Calculations on interstitial W in diamond cubic Si (space group Fd-3m) with r²SCAN with HSE06 band edges yield a (0/+) donor level above the valence band of 0.46 eV and a (0/+) donor level below the conduction band of 0.69 eV. When Si (Fd-3m) is measured, the defect level above the valence band is 0.4 eV (for W, donor, probably interstitial).
With HSE06 hybrid DFT, we obtain for a complex of an interstitial hydrogen atom and a tin atom occupying a hafnium lattice site in monoclinic hafnium oxide (space group P2_1/c) a metastable (3-/2-) triple acceptor level above the valence band of 4.34 eV and a metastable (3-/2-) triple acceptor level below the conduction band of 1.35 eV.
With HSE06 hybrid DFT, we obtain for Eu on Cu's site in Cu2AlBSe4 (space group I-4) (site 2c at 0 0.5 0.25) (remark: further charges may be stable) a (0/+) donor level above the valence band of 2.36 eV and a (0/+) donor level below the conduction band of 0.28 eV.
Calculations on a fluorine atom occupying a sulfur lattice site in Ag2S2SeSn (space group Cmc2_1) with r²SCAN+rVV10 with HSE06 band edges yield a (-/+) transition level above the valence band of 0.82 eV and a (-/+) transition level below the conduction band of 0.22 eV.
Calculations on a (101)-oriented B2C5Pr5 surface (space group P4/ncc) (C termination above 2 Pr) with r2SCAN meta-GGA yield a vacuum work function of 2.3 eV.
With r²SCAN with HSE06 band edges, we obtain for Al4Ba3O9 (space group P-1) (remark: only lower bounds) a p-type doping limit above the VBM of 0.84 eV and an n-type Fermi-level limit below the conduction band edge of -0.29 eV.
With r²SCAN+rVV10, we obtain for a (10-17)-oriented Ba4CaS5 surface (space group R-3m) (half a layer of Ca termination above S) an E − E_VBM of occupied surface states of 0.17 eV and an average surface stress (fxx + fyy)/2 (positive in tension) of 0.1 N/m.
Calculations on the (100) surface of Ru2O5 (space group C2/c) (ending in O over Ru) with r2SCAN meta-GGA yield a vacuum work function of 5.7 eV.
Calculations on a lithium atom occupying a strontium lattice site in As2O8SrZn2 (space group P2_1/c) with HSE06 hybrid DFT yield a (-/+) transition level above the valence band of 1.02 eV and a (-/+) transition level below the conduction band of 4.06 eV.
With r²SCAN+rVV10 with HSE06 band edges, we obtain for a vanadium atom occupying a magnesium lattice site in AgGaMgSe3 (space group Cm) a zero-phonon line for hole capture in charge state 0 of 0.68 eV, a reorganisation energy λ for hole capture by a centre of charge 0 of 0.32 eV, a mean phonon energy of the q → q + 1 hole-capture transition with q = 0 of 21 meV, a S (Huang–Rhys, lower bound) for h⁺ capture at q = 0 of 14.9, a classical barrier for nonradiative hole capture in charge state 0 of 0.11 eV and an emission peak energy for radiative hole capture in charge state 0 of 0.37 eV.
Calculations on interstitial Bi in BiB3O6 (space group Pca21) (in the growth that favours it most) with r²SCAN with HSE06 band edges yield an E_form at the VBM (q = +5) of -2.27 eV, an E_form at the VBM (q = +3) of -0.74 eV, an E_form at the VBM (q = +2) of 2.69 eV, an E_form at the VBM (q = +1) of 5.49 eV, an E_form at the VBM (q = 0) of 9.98 eV and an E_form at the VBM (q = -1) of 15.17 eV.
With HSE06 hybrid DFT, we obtain for a (102)-oriented AlBCu2S4 surface (space group I-4) (S termination above Cu2AlBS2, from the bulk band edges) an electron affinity of 3.3 eV.